DFT-r2SCAN run on MgZrIr2 [P4/mmm], 193Ir Mössbauer spectrum finished: isomeric shift of iridium referred to Ir metal = 0.61 mm/s